Simulation summary

| crystal | theory | remark | result |
|---|---|---|---|
| P-3m1 PtSe2(0001) on Pmn21 Cu2CdGeS4(010) | r²SCAN+rVV10 with HSE06 band edges | this method failed a lab check: a barrier's change between two metals on one substrate | electron barrier 0.934 eV; hole barrier 0.763 eV |
| monolayer GeSe on Sb(01-12) | r²SCAN+rVV10 with HSE06 band edges | this method failed a lab check: a barrier's change between two contacts, against spectra | electron barrier 1.02 eV; hole barrier 0.847 eV |
| barium stannate (110) with a FeNi3(110) overlayer | r²SCAN+rVV10 with HSE06 band edges | this method failed a lab check: a barrier's change between two metals on one substrate | electron barrier -0.487 eV; hole barrier 3.07 eV |
| TaN on InAs(110) | r²SCAN with HSE06 band edges | this method failed a lab check: a barrier's change between two contacts on one III–V crystal; this method failed a lab check: a barrier's change between two nitrides or other such compounds on Si or Ge | electron barrier -0.382 eV; hole barrier 0.631 eV |
| c-BN(110) with a cobalt monosilicide (110) overlayer | r²SCAN+rVV10 with HSE06 band edges | this method failed a lab check: a barrier's change between two metals on one substrate | electron barrier 2.63 eV; hole barrier 3.16 eV |
| Fm-3m Au(100) on P63/mmc YSF(0001), fit 4 | r²SCAN+rVV10 with HSE06 band edges | this method failed a lab check: a barrier's change between two metals on one substrate | electron barrier 2.16 eV; hole barrier 1.37 eV |
| Fm-3m Au(111) on Fm-3m Xe(111) | r²SCAN+rVV10 with HSE06 band edges | this method failed a lab check: a barrier's change between two metals on one substrate | electron barrier 3.62 eV; hole barrier 3.35 eV |
| Mg on InAlP2(001) | r²SCAN with HSE06 band edges | this method failed a lab check: a barrier's change between two contacts on one III–V crystal; this method failed a lab check: a barrier's change between two nitrides or other such compounds on Si or Ge | electron barrier 0.944 eV; hole barrier 1.29 eV |
| Zr5Si3 on AlGaAs2(001) | r²SCAN with HSE06 band edges | this method failed a lab check: a barrier's change between two contacts on one III–V crystal; this method failed a lab check: a barrier's change between two nitrides or other such compounds on Si or Ge | electron barrier 0.959 eV; hole barrier 0.780 eV |
| bismuth indate (100) with a hafnium(10-11) overlayer, coincidence cell 2 | r²SCAN+rVV10 with HSE06 band edges | this method failed a lab check: a barrier's change between two metals on one substrate | electron barrier 1.31 eV; hole barrier 2.53 eV |
| InGa3N4(010) [wurtzite (11-20)] with a SRO(010) overlayer | r²SCAN+rVV10 with HSE06 band edges | this method failed a lab check: a barrier's change between two metals on one substrate | electron barrier 0.822 eV; hole barrier 1.37 eV |
| niobium carbide (100)–ML hafnium diselenide interface | r²SCAN+rVV10 with HSE06 band edges | this method failed a lab check: a barrier's change between two contacts, against spectra | electron barrier 0.199 eV; hole barrier 0.937 eV |
| iridium trifluoride (01-12) with a tantalum(110) overlayer, coincidence cell 4 | r²SCAN+rVV10 with HSE06 band edges | this method failed a lab check: a barrier's change between two metals on one substrate | electron barrier 2.25 eV; hole barrier 0.980 eV |
| Si-ended X1 oxyorthosilicate-structured lanthanum oxyorthosilicate (010)/nickel(111) interface | r²SCAN+rVV10 with HSE06 band edges | - | electron barrier 2.40 eV |
| barium hydride iodide (001) with a trinickel phosphide (110) overlayer | r²SCAN+rVV10 with HSE06 band edges | this method failed a lab check: a barrier's change between two metals on one substrate | electron barrier 1.60 eV; hole barrier 1.89 eV |
| silicon(111)/Y3Si5 interface, with segregated Hf | r²SCAN with HSE06 band edges | this method failed a lab check: a barrier's change on adding atoms | electron barrier 0.114 eV; hole barrier 1.01 eV |